Simulation summary

DFT-PBEsol predicts that Sc2AgGa (Fm-3m, No. 225) has a V/N of 18.9 Å3/atom.
r2SCAN+rVV10 predicts that ScCoPtAg (Pmmm, No. 47) has a V/N of 15.4 Å3/atom.
SCAN+rVV10 gives Cu2CdGeS2Se2 (Fmm2, No. 42) (ε_biax = -1.2% in the (001) plane) a V/N of 20.9 Å3/atom.
DFT-HSE06 gives NaLaVO4 (P4/nmm) (-0.75% uniaxial strain along [001]) (remark: not the ground state) a calculated VBM–CBM gap of 2.45 eV.
optB88-vdW gives Ba2CuAu (P63/mmc) a V/N of 36.8 Å3/atom.
In experiments on unstrained Ta3Sn (A15, Pm-3n), the band gap is 0 eV (a metal, no gap). DFT-r2SCAN predicts that Ta3Sn (Pm-3n) (-2.4% biaxial strain in the (001) plane) has a calculated VBM–CBM gap of 0.00 eV.
DFT-PBEsol predicts that WNbC (P-3m1, No. 164) has an electron-phonon resistivity at 300 K of 14.4 uOhm cm.
DFT-r2SCAN gives alpha-ThSi2-type lanthanum disilicide (remark: without LO-TO splitting) a maximum zone-center phonon frequency (no LO-TO splitting) of 426 cm^-1.